First-principles data

Pb4SnSTe4 (R-3m), +1% biaxial strain in the (10-10) plane | r²SCAN | strain-induced change in total energy: 1.481 meV atom⁻¹ | average in-plane normal stress (+ tensile, − compressive): 0.725 GPa
In2Al2P3Sb (R3m) | PBEsol | softest optical mode frequency at q = 0 (negative if unstable): 40.96 cm^-1
Zr6PdIn (Pm-3) | HSE06 | E_f: -0.28 eV per atom
ZrTi2AlB (P4/mmm) | PBEsol | electronic density of states near the Fermi level (within about 0.2 eV): 0.620 states/eV per atom | G_VRH: 95.20 GPa | Young's modulus (Voigt–Reuss–Hill average): 230.1 GPa | single-crystal elastic constant C11: 302.4 GPa | single-crystal elastic constant C12: 51.75 GPa | single-crystal elastic constant C13: 39.14 GPa